ωB97M-V/SMD//B3LYP-D4 with no outer waters gives aqueous [NiF(H2O)5]²⁺ (octahedral, doublet) an IAO-derived charge on the nickel atom of 1.65 e, a Knizia IAO charge on the ligated F atom of -0.58 e, an average net charge per water ligand from IAO population analysis of 0.19 e, a most positive IAO partial charge among the hydrogen atoms of 0.463 e and a Ni spin population of 0.90.